Computed values

PBEsol run on rhombohedral Sc4Rh2PdZn (R-3m), Zr_Sc defect (next to 1 Pd, 4 Rh and 3 Zn), on 1 of 16 sublattice sites finished: ΔE_sub = 0.39 eV
r2SCAN run on tetragonal LaTa2Ir2 (I4/mmm), neutral La_Ta defect, supercell size: 25 atoms finished: average displacement of first-nearest-neighbor atoms away from the defect site = 0.179 Å, maximum atomic displacement in the host lattice = 0.185 Å
PBEsol run on trigonal Ag8CuIn5 (P3m1), Zn_Ag defect (site 6 of 8), 12.5% Zn-doped finished: average DOS within approximately ±0.4 eV of the Fermi level = 0.330 states/eV per atom
optB88-vdW run on monoclinic Hf2TiSnS8 (C2/m), nanosheet, layer number N = 1 finished: electron effective mass = 0.37 m_e
r2SCAN run on tetragonal BaSe2S (P-421m) finished: formation energy from the elements = -1.22 eV/atom
r2SCAN run on monoclinic Ta3WSe8 (Cm), nanosheet, layer number N = 1 (remark: doubtful: it includes the strain energy of another functional's geometry) finished: formation energy from the elements = -0.82 eV/atom
PBEsol run on rhombohedral V2NbTa2C5 (R3m), neutral Nb_Ta defect (site 2 of 2), supercell size: 40 atoms finished: average DOS within approximately ±0.4 eV of the Fermi level = 0.439 states/eV per atom
r²SCAN+D3(BJ) run on (10-11)-oriented hexagonal BaGa3 surface (P63/mmc), film thickness 10.9 Å (remark: doubtful: it includes the strain energy of another functional's geometry) finished: surface energy = 0.69 J/m^2
r²SCAN+D3(BJ) run on TaPt3S4Se4 (P3m1), Te substituting for S (site 4 of 4), 1 in 12 finished: average DOS within approximately ±0.4 eV of the Fermi level = 0.212 states/eV per atom
r²SCAN+SOC run on Ta2VC2 (R-3m), (11-20) surface, 6.1 Å film finished: average DOS within approximately ±0.2 eV of the Fermi level = 0.671 states/eV per atom
MS1 run on tetragonal Mg2CuInS4 (I-42m), Bi_S defect, on 1 of 16 sublattice sites (remark: doubtful: it includes the strain energy of another functional's geometry) finished: ΔE_sub = 3.46 eV
BEEF-vdW run on rhombohedral Ti2GaN (R3m) (remark: doubtful: it includes the strain energy of another functional's geometry) finished: formation energy from the elements = -1.13 eV/atom